DFT results

Crystal & Case & Method & Remark & Result \\
\hline
Al(CH$_{3}$)I* decomposition to AlI* + CH$_{3}$* on an Al-terminated γ-TiAl(110) slab & - & harmonic transition-state theory on RPBE//rev-vdW-DF2 & - & log10(k$_{f}$/s⁻¹) at 200 °C 7.9; log10(k$_{f}$/s⁻¹) at 300 °C 8.7; log10(k$_{f}$/s⁻¹) at 400 °C 9.2; log₁₀(k_−1/s⁻¹), reverse step, per site with θ = 1 for each reacting adsorbate, T = 300 °C 10.3 \\
Ni substituting for Si at the coincidence interface of Si-terminated NiSi2(111) with Si-terminated 3C-SiC(111) & substituting for Si 2.5 Å from the interface plane, one antisite atom per 1.13 nm², matched at 9:13 surface cells, rotated by 13.9°, SiC strained by 2.9% and 2.9% & r2SCAN meta-GGA & not checked against measurements; an idealized interface, with no sites tried inside the SiC & E$_{seg}$ vs. substitutional solute in bulk NiSi$_{2}$ (E$_{seg}$ < 0: segregation favored) 0.52 eV \\
bare TiN(100) & C atom (in C8H10O2Ru; bonded to 3 H and C; 3.3 Å above the adsorbate-free surface's top heavy atom) of the adsorbed product of the step Ru(dmbd)(CO)3 → Ru(dmbd)(CO)2* + CO* (dmbd = 2,3-dimethylbutadiene), coverage 0.86 per nm² & PBEsol ΔSCF on r2SCAN+rVV10 geometries & not checked against measurements; the product may have lower forms & core-level C 1s binding-energy shift (relative to C bonded to 3 H and C in gaseous Ru(dmbd)(CO)3, after adding the adsorbate-free surface's work function) -2.76 eV \\
the reaction Ru(tmm)(CO)3* → Ru(CH2C(CH)CH2)(CO)3* + H* on Ru(0001) precovered with 1.9 tmm per nm² & 1.59 nm² cell, tmm: trimethylenemethane & optB88-vdW//rev-vdW-DF2 & the same calculation in rev-vdW-DF2 missed its lab check on clean surfaces' barriers & forward activation barrier from the adsorbed reactant 0.51 eV; E$_{TS}$ relative to the gas-phase reactant -2.52 eV; TS energy shift, covered minus clean surface, gas-referenced 0.21 eV \\
diamond cubic elemental silicon & substitutional C impurity neighboring a substitutional Bi impurity, charge -1, atom: C with 3 Si at 1.88 to 1.90 Å, part of the defect & PBEsol ΔSCF on r2SCAN geometries & such values missed their lab check; one k-point can split like atoms by about 0.3 eV & C 1s core-level binding energy shift relative to substitutional C on the Si site in charge state 0 -1.73 eV \\
CF$_{2}$ adsorbed on amorphous Al$_{2}$O$_{3}$ (F: 7.2 nm⁻²) & undissociated, 0.90 molecules/nm² & ωB97M-V//r2SCAN+rVV10 & not checked against measurements; one small patch, and a learned potential made the glass; the surface is metastable, as it has a lower form; at best metastable, as a reacted form is lower in r2SCAN+rVV10 & adsorbate binding energy E$_{b}$ (more negative = stronger binding) -1.00 eV \\
gas-phase dissociative ionization e⁻ + ZnEt(NMe2) → Zn(NMe2) + C2H5⁺ + 2 e⁻ & - & PBE0-D3(BJ)//ωB97X-D3(BJ) & not checked against measurements & thermochemical threshold at 0 K 11.01 eV \\
CH$_{2}$CHCH$_{2}$* → CH$_{2}$CCH$_{2}$* + H* on the Al-terminated θ-CuAl$_{2}$(001) surface & - & RPBE//rev-vdW-DF2 & not checked against measurements & ΔE$_{r}$ (each adsorbed species calculated separately) 0.40 eV \\
polar orthorhombic (Pca21) Hf0.5Zr0.5O2 with Gd on 12.5% of the cation sites and Nb on 12.5% of the cation sites & stress-free, one quasi-random Hf12Zr12Gd4Nb4O64 cell, uniform polarization reversal with the polar and spacer layers swapping roles & r2SCAN+rVV10 & this method missed its lab check; real films switch at far lower fields & E$_{c}$ (intrinsic, max. path slope, forward) 6.9 MV/cm; homogeneous-switching coercive field from the path's steepest slope, backward 10.1 MV/cm \\
monoclinic zirconium(IV) oxide & oxygen divacancy, charge +1, spin 1/2, on the O site with 4 Zr at a mean 2.21 Å and the O site with 3 Zr at a mean 2.09 Å, about C1 symmetry, nucleus: Zr with 6 O at 2.05 to 2.18 Å, 4.14 Å from the atom with the most spin & HSE06 hybrid DFT & hardly checked against measurements for such a metal; much of the isotropic part may be the PAW potential's error; the isotropic part is numerically unsure by about 3 MHz; the orbital term is left out, and may be large; the isotropic part lacks core polarization & A(⁹¹Zr) principal value (smallest in magnitude) -40.6 MHz; ⁹¹Zr hyperfine interaction tensor eigenvalue of second-largest magnitude -45.4 MHz; largest-magnitude principal value of the ⁹¹Zr hyperfine tensor -69.4 MHz \\
pseudomorphic vanadium on TiN(111) with a complete oxygen monolayer in the next nitrogen sites & - & DFT (PBEsol) & the same calculation in r2SCAN+rVV10 missed its lab check on wetting; a layer relaxed to another structure in this method; an idealized termination & ΔE per atom for adding monolayer 2 from unstrained bulk metal -0.24 eV; ΔE per atom for adding monolayer 3 from unstrained bulk metal 0.28 eV \\
fourth transition state in the aqueous cleavage of the Si-O bond of SiF3-OSi(CH3)3 (a cluster model of a silylated oxide or low-k film) by water (helped by H3PO4) & 3 further explicit waters, etchant at 1 mol/L, associative path; at this point: Si-O breaks & ωB97M-V/SMD//B3LYP-D4 & - & Si-O Wiberg bond order (bond to the leaving group) 0.26; partial charge on the central Si from IAO population analysis 2.05 e; IAO charge on the leaving O -0.82 e \\
a-InGaO (In:Ga = 1:2) & non-defective cell, melt-quench realization 2 & r2SCAN ΔSCF & such values missed their lab check; a learned potential made the glass & change in mean BE(O 1s) − mean BE(In 3d) vs. crystalline In$_{2}$O$_{3}$ 0.22 eV; shift in the mean binding-energy separation (O 1s minus Ga 2p) with respect to crystalline β-Ga$_{2}$O$_{3}$ -0.23 eV \\
phosphorus-doped oxide (PSG) with 1 P per 8 Si (Si$_{32}$P$_{4}$O$_{74}$ cell) & reaction P=O + H2O → P(OH)-OH of one molecule with one P=O bond, at one 1.46 Å bond picked as typical, with the attacked P bonded to 4 O, and the double bond's O to 1 P & PBE0-D3(BJ) on r2SCAN+rVV10 geometries & not checked against measurements; the glass is a bond-switching model & insertion energy of the intact molecule from the gas phase to a site beside the bond in the empty glass -0.51 eV \\
bare RuAl (110) substrate & C atom (in C12H13Ru; bonded to H and 2 C, and to 2 Ru of the surface) of reacted (benzene)(1,3-cyclohexadiene)ruthenium (split into C12H13Ru (on Al and Ru) and H (on Ru)), adsorption density 1.00 nm⁻² & r2SCAN+rVV10 & other products may be lower & d_C-H 1.19 angstrom; d$_{min}$(C–C) 1.45 angstrom; longest C–C bond length 1.48 angstrom; shortest adsorbate–surface C–Ru distance 2.16 angstrom; longest C–Ru bond length to the surface 2.43 angstrom; perpendicular height above the outermost heavy atom of the adsorbate-free substrate 1.9 angstrom \\
amorphous phase of In-Ga-Zn-O with 1:2:1 cation stoichiometry & O atom (bonded to 1 In, 1 Ga and 1 Zn at 1.79 to 2.05 Å), non-defective cell, melt-quench realization 4 & HSE06 on r2SCAN geometries & such values missed their lab check; a learned potential made the glass & ¹⁷O QCC (C_Q) 5.26 MHz \\